Simulation summary

Calculations on a (111) film of LiCd (about 8 Å thick, with In for the outermost Cd) with GGA-PBEsol yield a density of states within about 0.2 eV of the Fermi level of 0.434 states/eV per atom. Calculations on a neutral O vacancy (4-fold site) in monoclinic HfO2 (space group P21/c) (24-atom cell, O-rich) with MACE-MPA-0+D3(BJ) (machine-learned potential) yield a defect formation energy of 6.75 eV. With r2SCAN meta-GGA, we obtain for the rhombohedral Bi (0001) surface (3.9 Å thick layer) an electron affinity of 4.10 eV. Calculations on CoIrNi₅PdSi₈ (space group Pm) with r2SCAN meta-GGA yield a density of states within about 0.4 eV of the Fermi level of 0.265 states/eV per atom and an energy of mixing from CoPd2Ni5Si8 and CoIr2Ni5Si8 in the Pm structure of -3.020 meV/atom. With GGA-PBE, we obtain for Si_N in wurtzite InN (substitution level 1/18) (remark: doubtful: it includes the strain energy of another functional's geometry) a substitution energy of 2.81 eV. With GGA-PBE, we obtain for the GePt₃ (010) surface (space group C2/m) (7.8 Å thick layer) a work function of 5.24 eV. Calculations on the CCr₂O (11-20) surface (space group P-6m2) (8.2 Å thick layer) with GGA-PBE (remark: doubtful) yield a density of states within about 0.2 eV of the Fermi level of 0.826 states/eV per atom. With r²SCAN+rVV10, we obtain for a sheet of WMoTe4 (space group Cm) (2 layers) a computed smallest direct gap of 1.103 eV. Calculations on the (110) surface of WMoSi4 (space group Cmme) (3.9 Å film) with GGA-PBEsol yield a work function of 4.99 eV. With r2SCAN meta-GGA, we obtain for N substituting for O in AgO (space group P42/mmc) (12.5% N) a density of states within about 0.4 eV of the Fermi level of 0.436 states/eV per atom. Calculations on neutral Hᵢ in ordered Hf₀.₁₂₅Zr₀.₈₇₅N (space group C2/m) (32 atoms per supercell, pure elements as reference) with r²SCAN+D3(BJ)-ATM (remark: doubtful: it includes the strain energy of another functional's geometry) yield a defect formation energy of 1.26 eV. With r2SCAN meta-GGA, we obtain for In_Cd in CdCr₂Se₄ (space group I4₁/amd) (substitution level 1/4) (remark: doubtful: the moment doesn't fit the electron count, so bands are partly filled on this k-mesh) a net spin moment of the cell of 24.89 μB and a largest spin moment on one atom of 3.274 μB. In experiments on HfN (Fm-3m), the work function is 3.7 eV. With DFT-LDA, we obtain for the delta-HfN (001) surface (9.0 Å thick layer) a work function of 2.57 eV. Calculations on neutral Va_Ge (next to 2 Ge, 1 Mo, 3 Si and 4 W) in ordered W₀.₅Mo₀.₅Ge₀.₇₅Si₁.₂₅ (space group Pm) (supercell of 24 atoms) with GGA-PBEsol yield a density of states within about 0.4 eV of the Fermi level of 0.392 states/eV per atom. With r2SCAN meta-GGA, we obtain for CMo₂Si (space group Pmn2₁) a density of states within about 0.2 eV of the Fermi level of 0.544 states/eV per atom. With LAK, we obtain for Mn_Fe in FeSeTe (space group Pmn2₁) (25% Mn substitution) (remark: doubtful: the moment doesn't fit the electron count, so bands are partly filled on this k-mesh) a net spin moment of the cell of 8.779 μB and a largest spin moment on one atom of 3.296 μB.